near-interfacial V_O in an amorphous Al2O3/InGa3Zn2O8 bilayer, both layers amorphous, 2.6 Å into the amorphous InGa3Zn2O8 from interface 1, total charge +2, reaction: H in the O vacancy + H on a nearby anion → the vacancy + H2 / r2SCAN + transition-state theory with a kT/h prefactor (remark: one path at one site in one model; may include a change elsewhere in the stack; not checked against measurements) / log10 of the ZPE-corrected forward rate constant in s⁻¹ at 125 °C 6.4 / log10 of the ZPE-corrected forward rate constant in s⁻¹ at 400 °C 9.3
near-interface O vacancy at Al2O3 on cation-terminated In0.5Ga0.5As(001), 0.1 Å into the In0.5Ga0.5As from interface 1, the upper cation-terminated (001) face of In0.5Ga0.5As against Al2O3, total charge 0, reaction: the O vacancy + H2 → 2 H on its cations / HSE06 + transition-state theory with a kT/h prefactor (remark: one path at one site in one model; an end point may not be fully relaxed; not checked against measurements) / log10 of the ZPE-corrected forward rate constant in s⁻¹ at 125 °C -12.3 / log10 of the ZPE-corrected forward rate constant in s⁻¹ at 400 °C -1.8 / common logarithm of the zero-point-corrected back-reaction rate in s⁻¹ at 125 °C 3.1 / common logarithm of the zero-point-corrected back-reaction rate in s⁻¹ at 400 °C 7.4
oxygen vacancy near the a-SiO2/a-InGaZnO4 interface (model 2), 1.8 Å into the amorphous SiO2 from interface 2, total charge +2, reaction: H in the O vacancy + H on a nearby anion → the vacancy + H2 / r2SCAN + transition-state theory with a kT/h prefactor (remark: one path at one site in one model; not checked against measurements) / log10 of the ZPE-corrected forward rate constant in s⁻¹ at 125 °C -5.0 / log10 of the ZPE-corrected forward rate constant in s⁻¹ at 400 °C 2.5 / common logarithm of the zero-point-corrected back-reaction rate in s⁻¹ at 125 °C -2.1 / common logarithm of the zero-point-corrected back-reaction rate in s⁻¹ at 400 °C 4.2
SiO2 on pseudomorphic Si0.75Ge0.25(001) with the in-plane lattice constant of Si, Si dangling bond (backed by two Si and one Ge, a centre of the Pb family) near the interface, 0.9 Å into the Si0.75Ge0.25 from interface 1, total charge 0, reaction: Si-H → H in one of that atom's back bonds / RPBE + transition-state theory with a kT/h prefactor (remark: one path at one site in one model; the same calculation in HSE06 missed its lab check) / log10 of the ZPE-corrected forward rate constant in s⁻¹ at 125 °C -7.5 / log10 of the ZPE-corrected forward rate constant in s⁻¹ at 400 °C 1.1
an O vacancy near the interface of amorphous Al2O3 on bixbyite In2O3(001), 0.0 Å into the bixbyite In2O3 from interface 1, total charge 0, reaction: the O vacancy + H2 → 2 H on its cations / r2SCAN + transition-state theory with a kT/h prefactor (remark: one path at one site in one model; not checked against measurements) / log10 of the ZPE-corrected forward rate constant in s⁻¹ at 125 °C 3.6 / log10 of the ZPE-corrected forward rate constant in s⁻¹ at 400 °C 7.6 / common logarithm of the zero-point-corrected back-reaction rate in s⁻¹ at 125 °C 2.0 / common logarithm of the zero-point-corrected back-reaction rate in s⁻¹ at 400 °C 6.7
a Si dangling bond (backed by one Ge, one O and one Si) near the interface of HfO2/SiO2 on Si0.75Ge0.25(001) strained to Si, 0.6 Å into the Si0.75Ge0.25 from interface 1, the upper (001) face of Si0.75Ge0.25 against SiO2, total charge 0, reaction: Si-H + HF → Si-F + H2 / r2SCAN + transition-state theory with a kT/h prefactor (remark: one path at one site in one model; not checked against measurements) / log10 of the ZPE-corrected forward rate constant in s⁻¹ at 125 °C 4.5 / log10 of the ZPE-corrected forward rate constant in s⁻¹ at 400 °C 8.1 / common logarithm of the zero-point-corrected back-reaction rate in s⁻¹ at 125 °C -18.0 / common logarithm of the zero-point-corrected back-reaction rate in s⁻¹ at 400 °C -5.1
Si dangling bond backed by two C and one N near the nitrided SiO2/4H-SiC(11-20) interface, 0.6 Å into the 4H-SiC from interface 2, total charge 0, reaction: Si• + H2O → Si-OH + H / HISS + transition-state theory with a kT/h prefactor (remark: one path at one site in one model; the bonds that change differ from those named; an end point may not be fully relaxed; the path dips below its start; the reactants have a lower arrangement; not checked against measurements) / log10 of the ZPE-corrected forward rate constant in s⁻¹ at 125 °C 2.3 / log10 of the ZPE-corrected forward rate constant in s⁻¹ at 400 °C 6.9
N dangling bond (backed by three Ga) near the interface of Al2O3 on GaN(0001), 1.1 Å into the GaN from interface 2, the N face, (000-1), of GaN against Al2O3, total charge 0, reaction: N-H + H′2 → N-H′ + HH′ / r2SCAN + transition-state theory with a kT/h prefactor (remark: one path at one site in one model; not checked against measurements) / log10 of the ZPE-corrected forward rate constant in s⁻¹ at 125 °C -9.1 / log10 of the ZPE-corrected forward rate constant in s⁻¹ at 400 °C 0.1 / common logarithm of the zero-point-corrected back-reaction rate in s⁻¹ at 125 °C -9.1 / common logarithm of the zero-point-corrected back-reaction rate in s⁻¹ at 400 °C 0.1
SiO2 on pseudomorphic Si0.5Ge0.5(001) with the in-plane lattice constant of Si, Si dangling bond (backed by two Si and one Ge, a centre of the Pb family) near the interface, 0.9 Å into the Si0.5Ge0.5 from interface 1, total charge +1, reaction: Si-H + H in a bond of the channel → bare Si + H2 / r2SCAN + transition-state theory with a kT/h prefactor (remark: one path at one site in one model; the same calculation in HSE06 missed its lab check) / log10 of the ZPE-corrected forward rate constant in s⁻¹ at 125 °C -0.2 / log10 of the ZPE-corrected forward rate constant in s⁻¹ at 400 °C 5.4
S vacancy near the interface of amorphous HfO2 on single-layer WS2, 1.5 Å into the monolayer WS2 from interface 1, total charge 0, reaction: the S vacancy + H2 → 2 H on its cations / HISS + transition-state theory with a kT/h prefactor (remark: one path at one site in one model; a lower spin state wasn't relaxed; not checked against measurements) / log10 of the ZPE-corrected forward rate constant in s⁻¹ at 125 °C 5.4 / log10 of the ZPE-corrected forward rate constant in s⁻¹ at 400 °C 8.7 / common logarithm of the zero-point-corrected back-reaction rate in s⁻¹ at 125 °C -2.8 / common logarithm of the zero-point-corrected back-reaction rate in s⁻¹ at 400 °C 3.9
a regular Si-O bond near the interface of Al2O3 on Si(001), 0.0 Å into the Si from interface 1, the upper (001) face of Si against Al2O3, total charge 0, reaction: Si-O + H2 → Si-H + H-O / HISS + transition-state theory with a kT/h prefactor (remark: one path at one site in one model; not checked against measurements) / log10 of the ZPE-corrected forward rate constant in s⁻¹ at 125 °C -19.7 / log10 of the ZPE-corrected forward rate constant in s⁻¹ at 400 °C -6.1 / common logarithm of the zero-point-corrected back-reaction rate in s⁻¹ at 125 °C 5.1 / common logarithm of the zero-point-corrected back-reaction rate in s⁻¹ at 400 °C 8.5
a Si dangling bond (backed by two N and one O) near the interface of Si4O5N2 on Si(001), 1.9 Å into the amorphous Si4O5N2 from interface 1, total charge 0, reaction: Si• + HF → Si-F + H / r2SCAN + transition-state theory with a kT/h prefactor (remark: one path at one site in one model; the bonds that change differ from those named; the released atom ends up bonded, not free; may include a change elsewhere in the stack; not checked against measurements) / log10 of the ZPE-corrected forward rate constant in s⁻¹ at 125 °C 2.6 / log10 of the ZPE-corrected forward rate constant in s⁻¹ at 400 °C 7.1